Simulation summary

| compound | symmetry | system | functional | remark | result |
|---|---|---|---|---|---|
| Cs2Sn2Se3 | I213 | - | r2SCAN+rVV10 | - | theoretical E_gap 1.09 eV |
| RbMgH3 | Pm-3m | - | r2SCAN, of the electrons alone | - | index of refraction (n) 1.855; Δn 0.000 |
| Pt2In5 | Cmcm | - | DFT (PBE) | - | density ρ 9.80 g/cm³; E_compound − E_competing phases 24 meV per atom; cohesive energy 3.62 eV atom⁻¹; N(E_F) 0.36 per eV per atom |
| CdI | I4/mmm | (103) surface | r2SCAN+rVV10 | perhaps lowered by a distortion | surface energy γ 0.18 J m⁻² |